According to HSE06 on r2SCAN geometries, an O atom (bonded to 1 In, 1 Ga and 1 Zn; 2.56 Å from the defect) at interstitial H (charge -1; as a hydroxyl; nearest metals Ga at 2.6 Å, In at 2.7 Å, In at 2.7 Å, In at 2.9 Å and Zn at 3.0 Å) in amorphous InGaZnO4 with a low mass density of 5.24 g cm⁻³ (remark: such values missed their lab check; a learned potential made the glass; metals trap two of the electrons, and in HSE06 such forms are almost never as stable as charge +1; includes a lasting rearrangement of the glass) has an oxygen-17 quadrupolar coupling C_Q of 4.74 MHz.